DFT results

rev-vdW-DF2 predicts that the band of the symmetric Mo-Cl stretch of Cl bonded to Mo (mixed with the skeletal bend at Mo bonded to two Cl and three O; torsion of OH bonded to Si; one mode per cell) at the reacting site after the step O-MoOCl3* + H2O → O-MoOCl2(OH)* + HCl (earlier: MoOCl4 binds at O-H and loses Cl as HCl) on (101) surface of α-cristobalite SiO₂ with 4.9 Q³ silanols/nm² (1.6 nm² cell) (remark: such values missed their lab check in r2SCAN+rVV10; the product may have lower forms; less sure, as it couples to atoms that were held) has a harmonic wavenumber of 353 cm-1.
DD-PBE0 on HSE06 geometries gives a magnesium-on-gallium substitution neighboring an aluminum-on-gallium substitution in monoclinic gallium(III) oxide (charge 0, spin 1/2, on the Ga site with 6 O at a mean 2.00 Å and the Ga site with 6 O at a mean 2.00 Å, about C1 symmetry, nucleus: Al with 6 O at 1.88 to 2.00 Å, part of the defect, 2.0 Å from the atom with the most spin) a quadrupole coupling eQVzz/h of ²⁷Al of 4.78 MHz and a net spin on the atom (in its Voronoi cell) of -0.007 electrons.
rev-vdW-DF2//r²SCAN+rVV10 gives the etch step (*Ge)2GeBr2 + H2O(g) → (*Ge)GeBr2(OH) + *GeH (H2O breaking the Ge-Ge back bond; once the site has reacted with 1 Br2) on Ge(111) with a full layer of Br, one on each top Ge atom (1.25 nm² cell) (remark: r2SCAN+rVV10 missed its lab check on barriers; a barrierless path may exist; a higher saddle may lie on the way; an adsorbed atom starts beneath the surface; includes the strain of a crowded layer; other bonds change too; the saddle covers only a later part of the step) an activation barrier (from the start of the path) of 0.86 eV and a transition-state energy (relative to the separated reactants) of -1.44 eV.
HSE06 ΔSCF on r²SCAN+rVV10 geometries predicts that an F atom (in FN; bonded to N) of reacted NF3 (split into FN (on Ge and Si), F (on Si) and F (on Ge)) on Si₀.₅Ge₀.₅(100)(2×1) surface with one chlorine atom bonded to each end of every dimer (coverage 0.82 per nm²) (remark: not checked against measurements; one random arrangement of the alloy; other products may be lower; less sure, as electrons probably drifted into a level that the hole pulls down) has a core-level F 1s binding-energy shift (relative to F bonded to N in gaseous NF3) of -3.81 eV.
r²SCAN+rVV10 gives the reaction Ti-O + NH3 → Ti-NH2 + H-O of one molecule with one Ti-O bond in SrTiO₃ in non-crystalline form (at one 1.77 Å bond picked for a low transition state, with the attacked Ti bonded to 5 O, and the leaving O to 1 Ti and 3 Sr at angles of 91°, 100° and 147° to the bond) (remark: this method missed its lab check on reaction energies; a learned potential made the glass; other bonds change too; the search is unsure in glasses with a metal; the attacked bond doesn't fully break) a reaction energy (from the free gas and the empty glass, negative if favourable) of 0.03 eV.
rev-vdW-DF2 gives the band of the rock of CH3 bonded to Al (the lower in wavenumber of 2 such; one mode per cell) at the reacting site after the step AlMe2(OiPr) → AlMe(OiPr)* + Me* on clean Mo(110) surface (1.1 nm² cell) (remark: not checked against measurements; the product may have lower forms) an infrared intensity (per cell, field normal to the surface) of 0.3 km/mol.
RPBE on r²SCAN geometries predicts that rhenium diffusion via vacancies in niobium nitride [P-6m2, #187] (on Nb's site, paired with a vacancy of Nb, rich limits set by the pure elements or spontaneous vacancies, ignoring other compounds) (remark: the same calculation in r2SCAN missed its lab check; diffusion in real samples may be far faster) has an activation energy of diffusion with equilibrium vacancies (Nb-rich) of 5.94 eV and an activation energy of diffusion with equilibrium vacancies (N-rich) of 4.03 eV.
rev-vdW-DF2 predicts that Al(C₂H₅) adsorbed on the (100) facet of NiAl with Al as the terminating layer has a shortest bond from adsorbate Al to surface Al of 2.68 Å, a Al-C bond length within the adsorbate of 1.99 Å, a C-H bond length within the adsorbate of 1.10 Å and a C-C bond length within the adsorbate of 1.53 Å.
r²SCAN+rVV10 on r²SCAN geometries gives an interstitial Y atom in a-SiC:H with 42% H (mean over cells' lowest sites) (remark: not checked against measurements; the glass is a bond-switching model; charge or spin leaves the guest in some cells) a transition level above valence band (+1/0) of 1.75 eV.
DFT-PBEsol gives the band of the rock of NH2 bonded to Hf and Si (mixed with the twist of NH2 bonded to Hf and Si; one mode per cell) at the reacting site after the step N-H* + HfCl4 → N-HfCl3* + HCl on β-Si3N4(0001) with 6.0 NH2 and 6.0 NH per nm² (1.5 nm² cell) (remark: not checked against measurements; the product may have lower forms) an infrared intensity (per cell, field normal to the surface) of 0.3 km/mol.
DD-PBE0 on HSE06 geometries gives a technetium-on-gallium substitution in IGZO [P2/m, #10] (Ga and Zn ordered in rows, charge +1, spin 3/2, about Cs symmetry, nucleus: Ga with 4 O at 1.88 to 1.91 Å, 3.2 Å from the atom with the most spin) a quadrupole coupling eQVzz/h of ⁶⁹Ga of -10.3 MHz and a net spin on the atom (in its Voronoi cell) of 0.009 electrons.
hybrid DFT (HSE06) gives a vacant oxygen site neighboring a niobium-on-hafnium substitution in monoclinic hafnia (charge -1, spin 1, on the O site with 4 Hf at a mean 2.20 Å, about C1 symmetry, nucleus: Nb with 6 O at 2.12 to 2.26 Å, part of the defect and with the most spin) (remark: not checked against measurements) a quadrupole coupling eQVzz/h of ⁹³Nb of -29.1 MHz and a field-gradient asymmetry η of 0.89.
optB88-vdW//rev-vdW-DF2 predicts that atomic I adsorbed on Ru(0001) precovered with 1.3 dmbd per nm² (1.59 nm² cell, dmbd: 2,3-dimethylbutadiene) (remark: the same calculation in rev-vdW-DF2 missed its lab check on clean surfaces; the clean surface's cell may differ in width) has a change in adsorption energy from the clean surface (positive if weaker) of 0.10 eV.
HSE06 on r²SCAN geometries predicts that an In atom (bonded to 4 O and 1 H; to 5 O without the defect; 2.33 Å from the defect) at an O vacancy holding one H (charge +1; as H on metal; the missing O was bonded to 2 In and 1 Zn; nearest metals Zn at 1.8 Å, In at 2.0 Å, In at 2.3 Å, In at 3.2 Å and Zn at 3.5 Å) in amorphous ternary oxide containing indium and zinc in a mole ratio of 1 to 2 (remark: such values missed their lab check, which had only other elements; a learned potential made the glass) has a quadrupole coupling C_Q of ¹¹⁵In of 172 MHz.
r²SCAN+rVV10 gives a shorted capacitor of polar (Pca21) Hf0.5Zr0.5O2 (001) between Mo(110) electrodes (8 cation planes thick, ordered alloy, bcc Mo strained to fit the film, abrupt single-domain model, polarization counted from cubic fluorite, polarized from bottom to top, with one added H atom in the top electrode, one per 79 Å², neutral cell, planes counted from the interface that the polarization points away from) (remark: not checked against measurements) a density of states at the Fermi level in cation plane 1 of 0.096 per eV per cation, a density of states at the Fermi level in cation plane 2 of 0.0056 per eV per cation, a density of states at the Fermi level in cation plane 3 of 0.00030 per eV per cation, a density of states at the Fermi level in cation plane 4 of 2.6e-05 per eV per cation, a density of states at the Fermi level in cation plane 5 of 5.7e-05 per eV per cation and a density of states at the Fermi level in cation plane 6 of 0.00072 per eV per cation.
HSE06 (partly with r²SCAN force constants) + T-matrix predicts that a germanium-on-zinc substitution in zinc telluride (neutral) (remark: not checked against measurements; from a small supercell, whose images affect the defect strongly) has a lowest resonant phonon-scattering frequency (sharp or broad, from the scattering phase shifts) of 1.0 THz.